First-principles data

amorphous InGaZnO_x (In/Ga/Zn molar ratio 3/1/1), O atom (bonded to 2 In and 1 Zn; to 2 In and 2 Zn without the defect; 3.37 Å from the defect) at an O vacancy (charge 0; the missing O was bonded to 2 In and 2 Zn; nearest metals Zn at 1.5 Å, In at 1.9 Å, In at 2.3 Å, Zn at 2.3 Å and Zn at 3.5 Å) by r2SCAN (remark: such values missed their lab check; a learned potential made the glass; it may ionize in a larger cell; the sign means little, as η is near 1) → C_Q(¹⁷O) -3.29 MHz, quadrupole asymmetry parameter η 0.91
non-crystalline Ga-Zn oxide of metal composition Ga:Zn = 5:1, O atom (bonded to 2 Ga and 2 Zn at 1.84 to 2.22 Å), defect-free, melt-quenched sample 3 by LAK on r2SCAN geometries (remark: such values missed their lab check; a learned potential made the glass; the sign means little, as η is near 1) → C_Q(¹⁷O) 3.49 MHz
amorphous In-Ga-Zn oxide (In:Ga:Zn = 2:1:3), O atom (bonded to 3 In and 1 Zn; 3.49 Å from the defect) at an O vacancy holding two H (charge +2; as one H on metal and a hydroxyl; the missing O was bonded to 4 In; nearest metals In at 2.2 Å, In at 2.2 Å, In at 2.5 Å, Zn at 3.0 Å and In at 3.1 Å) by HSE06 on r2SCAN geometries (remark: such values missed their lab check; a learned potential made the glass; includes a lasting rearrangement of the glass) → C_Q(¹⁷O) 2.60 MHz
non-crystalline In-Ga oxide of metal composition In:Ga = 3:1, O atom (bonded to 4 In; 3.58 Å from the defect) at an O vacancy holding two H (charge +2; as one H on metal and a hydroxyl; the missing O was bonded to 4 In; nearest metals In at 2.2 Å, In at 2.2 Å, In at 2.2 Å, In at 2.7 Å and In at 3.8 Å) by LAK on r2SCAN geometries (remark: such values missed their lab check; a learned potential made the glass) → C_Q(¹⁷O) -0.91 MHz
non-crystalline In-Zn oxide of metal composition In:Zn = 2:1, O atom (bonded to 2 In and 1 Zn; 3.35 Å from the defect) at interstitial H (charge -1; as a hydroxyl; nearest metals In at 2.4 Å, In at 2.5 Å, Zn at 2.6 Å, In at 2.7 Å and In at 2.8 Å) by r2SCAN (remark: such values missed their lab check; a learned potential made the glass; it may ionize in a larger cell; metals trap two of the electrons, and in HSE06 such forms are almost never as stable as charge +1; includes a lasting rearrangement of the glass; the sign means little, as η is near 1) → C_Q(¹⁷O) -4.19 MHz, quadrupole asymmetry parameter η 0.94
amorphous InGaZnO_x (In/Ga/Zn molar ratio 3/2/1), O atom (bonded to 1 In and 2 Ga; 2.59 Å from the defect) at an O vacancy (charge 0; the missing O was bonded to 3 In and 1 Ga; nearest metals In at 1.9 Å, In at 2.1 Å, In at 2.4 Å, Ga at 2.4 Å and Ga at 3.7 Å) by LAK on r2SCAN geometries (remark: such values missed their lab check; a learned potential made the glass; it may ionize in a larger cell) → C_Q(¹⁷O) 4.67 MHz
amorphous Ga-Zn oxide (Ga:Zn = 1:1), O atom (bonded to 1 Ga and 2 Zn; 2.62 Å from the defect) at interstitial H (charge -1; as H on metal; nearest metals Zn at 1.7 Å, Zn at 1.7 Å, Zn at 2.8 Å, Zn at 3.1 Å and Ga at 3.2 Å) by LAK on r2SCAN geometries (remark: such values missed their lab check; a learned potential made the glass; usually not the lowest form at this charge; the sign means little, as η is near 1) → C_Q(¹⁷O) 4.27 MHz
non-crystalline In-Ga oxide of metal composition In:Ga = 2:1, O atom (bonded to 4 In; to 3 In without the defect; 3.35 Å from the defect) at an O vacancy (charge +2; the missing O was bonded to 2 In and 1 Ga; nearest metals Ga at 2.0 Å, In at 2.3 Å, In at 2.5 Å, Ga at 2.7 Å and In at 3.0 Å) by r2SCAN (remark: such values missed their lab check; a learned potential made the glass) → C_Q(¹⁷O) 3.11 MHz, quadrupole asymmetry parameter η 0.47
non-crystalline In-Ga oxide of metal composition In:Ga = 1:5, O atom (bonded to 2 In and 2 Ga at 1.87 to 2.43 Å), defect-free, melt-quenched sample 7 by LAK on r2SCAN geometries (remark: such values missed their lab check; a learned potential made the glass) → C_Q(¹⁷O) 2.20 MHz
amorphous InGaZnO_x (In/Ga/Zn molar ratio 2/3/1), O atom (bonded to 2 In and 1 Zn; 3.81 Å from the defect) at interstitial H (charge -1; as H on metal; nearest metals In at 2.0 Å, In at 2.0 Å, Ga at 2.6 Å, Zn at 3.2 Å and In at 3.3 Å) by LAK on r2SCAN geometries (remark: such values missed their lab check; a learned potential made the glass; usually not the lowest form at this charge) → C_Q(¹⁷O) 5.33 MHz
non-crystalline Ga-Zn oxide of metal composition Ga:Zn = 1:2, O atom (bonded to 2 Ga; to 2 Ga and 1 Zn without the defect; 1.49 Å from the defect) at interstitial H (charge +1; as a hydroxyl; nearest metals Ga at 2.3 Å, Zn at 2.4 Å, Ga at 2.4 Å, Ga at 2.6 Å and Zn at 2.7 Å) by HSE06 on r2SCAN geometries (remark: such values missed their lab check; a learned potential made the glass) → C_Q(¹⁷O) -3.94 MHz
non-crystalline Ga-Zn oxide of metal composition Ga:Zn = 1:5, O atom (bonded to 1 Ga and 3 Zn; 3.76 Å from the defect) at interstitial H (charge -1; as a hydroxyl; nearest metals Zn at 2.4 Å, Zn at 2.4 Å, Zn at 2.5 Å, Ga at 2.6 Å and Zn at 2.8 Å) by r2SCAN (remark: such values missed their lab check; a learned potential made the glass; metals trap two of the electrons, and in HSE06 such forms are almost never as stable as charge +1; the sign means little, as η is near 1) → C_Q(¹⁷O) -3.03 MHz, quadrupole asymmetry parameter η 0.92
amorphous InGaZnO_x (In/Ga/Zn molar ratio 4/1/1), O atom (of a hydroxyl; neighbours Ga at 1.94 Å (which has 4 O), In at 2.20 Å (3 O), In at 2.32 Å (6 O); H at 1.019 Å; 1.02 Å from the defect) at interstitial H (charge -1; as a hydroxyl; nearest metals Ga at 2.5 Å, Ga at 2.5 Å, In at 2.6 Å, In at 2.7 Å and In at 2.8 Å) by r2SCAN (remark: such values missed their lab check; a learned potential made the glass; the structure isn't a minimum in HSE06; metals trap two of the electrons, and in HSE06 such forms are almost never as stable as charge +1; the sign means little, as η is near 1) → C_Q(¹⁷O) -3.89 MHz, quadrupole asymmetry parameter η 0.96
non-crystalline In-Zn oxide of metal composition In:Zn = 5:1, O atom (bonded to 2 In and 1 Zn; to 3 In and 1 Zn without the defect; 3.49 Å from the defect) at an O vacancy (charge 0; the missing O was bonded to 3 In and 1 Zn; nearest metals In at 2.1 Å, Zn at 2.1 Å, In at 2.1 Å, In at 2.4 Å and In at 3.8 Å) by r2SCAN (remark: such values missed their lab check; a learned potential made the glass; it may ionize in a larger cell) → C_Q(¹⁷O) 3.32 MHz, quadrupole asymmetry parameter η 0.10
non-crystalline In-Ga oxide of metal composition In:Ga = 1:2, O atom (bonded to 2 In and 1 Ga; 3.61 Å from the defect) at interstitial H (charge -1; as a hydroxyl; nearest metals In at 2.5 Å, In at 2.5 Å, Ga at 2.5 Å, Ga at 2.6 Å and In at 2.6 Å) by LAK on r2SCAN geometries (remark: such values missed their lab check; a learned potential made the glass; metals trap two of the electrons, and in HSE06 such forms are almost never as stable as charge +1) → C_Q(¹⁷O) 4.95 MHz
amorphous InGaZnO_x (In/Ga/Zn molar ratio 1/3/2), O atom (bonded to 1 In, 1 Ga and 1 Zn; 2.86 Å from the defect) at an O vacancy (charge 0; the missing O was bonded to 2 Ga and 1 Zn; nearest metals Ga at 1.5 Å, Ga at 1.6 Å, Zn at 1.9 Å, Ga at 3.5 Å and Zn at 3.5 Å) by HSE06 on r2SCAN geometries (remark: such values missed their lab check; a learned potential made the glass) → C_Q(¹⁷O) -3.37 MHz
amorphous InGaZnO_x (In/Ga/Zn molar ratio 10/1/1), O atom (bonded to 4 In; 2.72 Å from the defect) at an O vacancy holding one H (charge -1; as H on metal; the missing O was bonded to 4 In; nearest metals In at 2.0 Å, In at 2.5 Å, In at 2.5 Å, Ga at 2.7 Å and In at 3.2 Å) by r2SCAN (remark: such values missed their lab check; a learned potential made the glass; it may ionize in a larger cell; metals trap two of the electrons, and in HSE06 such forms are almost never as stable as charge +1; includes a lasting rearrangement of the glass) → C_Q(¹⁷O) -3.60 MHz, quadrupole asymmetry parameter η 0.87
amorphous Ga₂O₃, O atom (bonded to 3 Ga; 3.63 Å from the defect) at interstitial H (charge -1; as a hydroxyl; nearest metals Ga at 2.3 Å, Ga at 2.3 Å, Ga at 2.4 Å, Ga at 2.5 Å and Ga at 2.9 Å) by LAK on r2SCAN geometries (remark: such values missed their lab check; a learned potential made the glass; metals trap two of the electrons; includes a lasting rearrangement of the glass) → C_Q(¹⁷O) 5.32 MHz
amorphous In-Zn oxide (In:Zn = 1:2), O atom (bonded to 1 In and 3 Zn; 3.47 Å from the defect) at an O vacancy (charge 0; the missing O was bonded to 1 In and 3 Zn; nearest metals Zn at 1.7 Å, Zn at 1.8 Å, In at 2.2 Å, Zn at 2.7 Å and In at 3.0 Å) by HSE06 on r2SCAN geometries (remark: such values missed their lab check; a learned potential made the glass; it may ionize in a larger cell; includes a lasting rearrangement of the glass) → C_Q(¹⁷O) -1.23 MHz
non-crystalline In-Ga oxide of metal composition In:Ga = 1:1, O atom (bonded to 4 Ga; 3.18 Å from the defect) at an O vacancy (charge +2; the missing O was bonded to 1 In and 2 Ga; nearest metals In at 2.4 Å, Ga at 2.9 Å, In at 3.3 Å, Ga at 3.4 Å and Ga at 3.5 Å) by LAK on r2SCAN geometries (remark: such values missed their lab check; a learned potential made the glass; includes a lasting rearrangement of the glass) → C_Q(¹⁷O) -3.65 MHz
amorphous InGaZnO_x (In/Ga/Zn molar ratio 1/2/1), O atom (bonded to 2 In and 2 Ga; 2.92 Å from the defect) at an O vacancy with one H 2.4 Å away (charge -1; as H on metal; the missing O was bonded to 3 Ga; the metals nearest to the vacant site are Ga at 1.4 Å, Zn at 2.0 Å, Ga at 2.3 Å, Zn at 3.0 Å and Ga at 3.2 Å) by r2SCAN (remark: such values missed their lab check; a learned potential made the glass; metals trap two of the electrons, and in HSE06 such forms are almost never as stable as charge +1) → C_Q(¹⁷O) 2.30 MHz, quadrupole asymmetry parameter η 0.52
amorphous InGaZnO4 (cooled at 3 K/ps), O atom (bonded to 1 In and 3 Zn; 3.30 Å from the defect) at interstitial H (charge -1; as a hydroxyl; nearest metals Zn at 2.5 Å, In at 2.5 Å, Zn at 2.5 Å, In at 2.6 Å and Zn at 2.6 Å) by HSE06 on r2SCAN geometries (remark: such values missed their lab check; a learned potential made the glass; it may ionize in a larger cell; metals trap two of the electrons, and in HSE06 such forms are almost never as stable as charge +1; includes a lasting rearrangement of the glass) → C_Q(¹⁷O) 4.38 MHz
non-crystalline Ga-Zn oxide of metal composition Ga:Zn = 2:1, O atom (bonded to 2 Ga and 1 Zn; 2.86 Å from the defect) at an O vacancy holding two H (charge 0; as two H on metals; the missing O was bonded to 3 Ga; nearest metals Ga at 1.8 Å, Ga at 2.1 Å, Ga at 2.2 Å, Zn at 3.4 Å and Ga at 3.5 Å) by LAK on r2SCAN geometries (remark: such values missed their lab check; a learned potential made the glass) → C_Q(¹⁷O) 5.39 MHz
amorphous InGaZnO_x (In/Ga/Zn molar ratio 1/1/2), O atom (bonded to 1 In and 3 Zn at 1.91 to 2.19 Å), defect-free, melt-quenched sample 8 by LAK on r2SCAN geometries (remark: such values missed their lab check; a learned potential made the glass) → C_Q(¹⁷O) 1.15 MHz